DFT results

Crystal	Symmetry	Case	Functional	Remark	Change in the relaxed work of separation per Cu atom (its segregation energy from the crystal to the new surface, negative if it embrittles) [eV]	Relative change in the relaxed work of separation (from the pure crystal's) [%]
Pt	Fm-3m	cleavage through a sheet of Cu on Pt sites in the (111) plane, 3.72 Cu per nm² or 1 per 4 primitive cells of the plane, neutral cell, cut between atomic planes 2.27 Å apart	r²SCAN	this method missed its lab check; a lower, probably false magnetic state was set aside	0.43	7.5